crystal	symmetry	system	theory	remark	result
zirconium carbide	Fm-3m	cadmium diffusing by the vacancy mechanism, substitutional on the Zr site, paired with a Zr vacancy, chemical potentials limited by the elemental phases or spontaneous vacancy formation, competing compounds neglected	r2SCAN meta-GGA	this method missed its lab check; an upper bound; a lower path may be missing; diffusion in real samples may be far faster	activation energy of diffusion with equilibrium vacancies (Zr-rich) 9.25 eV; activation energy of diffusion with equilibrium vacancies (C-rich) 8.10 eV
nickel disilicide	Fm-3m	gallium diffusing by the vacancy mechanism, substitutional on the Si site, paired with a Si vacancy, chemical potentials limited by the elemental phases or spontaneous vacancy formation, competing compounds neglected	optB86b-vdW on r2SCAN geometries	the same calculation in r2SCAN missed its lab check; an upper bound; diffusion in real samples may be far faster	activation energy of diffusion with equilibrium vacancies (Ni-rich) 1.32 eV; activation energy of diffusion with equilibrium vacancies (Si-rich) 1.81 eV
divanadium nitride	P-31m	iridium diffusing by the vacancy mechanism, substitutional on the V site, paired with a V vacancy, chemical potentials limited by the elemental phases or spontaneous vacancy formation, competing compounds neglected	optB86b-vdW on r2SCAN geometries	the same calculation in r2SCAN missed its lab check; diffusion in real samples may be far faster	activation energy of diffusion with equilibrium vacancies (V-rich) 5.02 eV; activation energy of diffusion with equilibrium vacancies (N-rich) 3.37 eV
Mo	Im-3m	Y migration by the vacancy mechanism, on Mo's site, paired with a vacancy of Mo	PBEsol on r2SCAN geometries	the same calculation in r2SCAN missed its lab check on differences between solutes	activation energy of diffusion with equilibrium vacancies 4.01 eV; activation energy of diffusion at a fixed vacancy concentration 1.03 eV
dimolybdenum carbide	Pbcn	antimony diffusing by the vacancy mechanism, on the Mo site, paired with a V_Mo, axes a < c < b, rich limits from the pure elements or spontaneous vacancy formation, competing phases ignored	RPBE on r2SCAN geometries	the same calculation in r2SCAN missed its lab check; diffusion in real samples may be far faster	activation energy of diffusion with equilibrium vacancies (Mo-rich) 4.46 eV; activation energy of diffusion with equilibrium vacancies (C-rich) 4.18 eV
niobium trialuminide	I4/mmm	beryllium diffusing by the vacancy mechanism, substitutional on the Al site, paired with an Al vacancy, chemical potentials limited by the elemental phases or spontaneous vacancy formation, competing compounds neglected	r2SCAN meta-GGA	this method missed its lab check; diffusion in real samples may be far faster	activation energy of diffusion with equilibrium vacancies (Nb-rich) 3.15 eV; activation energy of diffusion with equilibrium vacancies (Al-rich) 3.79 eV
molybdenum monocarbide	P-6m2	nickel diffusing by the vacancy mechanism, substitutional on the C site, paired with a C vacancy, chemical potentials limited by the elemental phases or spontaneous vacancy formation, competing compounds neglected	RPBE on r2SCAN geometries	the same calculation in r2SCAN missed its lab check; diffusion in real samples may be far faster	activation energy of diffusion with equilibrium vacancies (Mo-rich) 2.96 eV; activation energy of diffusion with equilibrium vacancies (C-rich) 3.33 eV
Ni$_{2}$Al$_{3}$	P-3m1	molybdenum diffusing by the vacancy mechanism, substitutional on the Al site, paired with an Al vacancy, chemical potentials limited by the elemental phases or spontaneous vacancy formation, competing compounds neglected	RPBE on r2SCAN geometries	the same calculation in r2SCAN missed its lab check; diffusion in real samples may be far faster	activation energy of diffusion with equilibrium vacancies (Ni-rich) 2.59 eV; activation energy of diffusion with equilibrium vacancies (Al-rich) 3.58 eV